With DFT (r2SCAN), we obtain for a (103)-oriented surface of Co2Fe (No. 123) a surface energy of 2.56 J/m².
Calculations on a (30-31)-oriented surface of Rh3CaB2 (No. 191) with DFT (r2SCAN) yield a surface energy of 1.97 J/m².
Calculations on a (0001)-oriented surface of mu-phase Fe6Ta7 with DFT (r2SCAN) yield a surface energy of 2.81 J/m².
Calculations on the (011) surface of FeTa2S6 (Cm) (no spin) with DFT (r2SCAN) (remark: may be polar) yield a surface energy of 0.60 J/m².